With r2SCAN meta-GGA, we obtain for one H atom captured by the Al monovacancy in V2AlC [P63/mmc] (H coordinated by 3 V) a shortest H-V interatomic distance of 1.88 Å and an off-centre distance of hydrogen from the closest ideal aluminum site (vacated) of 1.25 Å.